Computed values

When monoclinic CuNb₂Si₂ (C2/m) is calculated with r2SCAN, the elastic constant C46 is -0.4 GPa.